Computed values

PBE run on La3Sn4 in Cmcm finished: net magnetization = 0.00 μ_B/atom
r2SCAN run on tetragonal HgRbF₃ in #123 finished: net magnetization = 0.00 μ_B/atom